{"formula": "Ta6W3Ru", "sg": "P2_1/m", "xc": "r2SCAN", "elastic stiffness C44 [GPa]": 99.1, "elastic stiffness C55 [GPa]": 101, "elastic stiffness C66 [GPa]": 83.4, "elastic stiffness C15 [GPa]": 12.3, "elastic stiffness C25 [GPa]": -12.0, "elastic stiffness C35 [GPa]": -1.5}